{"compound": "AuZnAl(101) surface", "space_group": "#70", "method": "r²SCAN", "workfunction [eV]": 4.17}